Simulation summary

[transition-state theory on r2SCAN+rVV10] amorphous HfO2 with 6.7 F per nm², reaction MoO2Cl2 → MoO2Cl* + Cl* (with one of the surface's O pulled off it and onto the Mo in the product's settled form), 1.19 nm² cell, gas at 10 Pa (remark: this method missed its lab check on sticking probabilities; includes a rearrangement of the surface; one patch of a glass that a learned potential made; the product can fall back, so it assumes a further step that takes 1 s; the slab has a lower form): log10(net TOF / s⁻¹) at 150 °C, without competing reactions = 4.2, log10(net TOF / s⁻¹) at 250 °C, without competing reactions = 4.0, log10(net TOF / s⁻¹) at 350 °C, without competing reactions = 1.7, log10(net TOF / s⁻¹) at 450 °C, without competing reactions = -0.3